Computed values

Q: What does HSE give for Cu₂PdSc₂ (No. 127)?
A: The average DOS within approximately ±0.4 eV of the Fermi level is 0.602 states/eV per atom.

Task: estimate the r²SCAN result for Os₂Si₂Y (No. 139).
Answer: average DOS within approximately ±0.4 eV of the Fermi level 0.516 states/eV per atom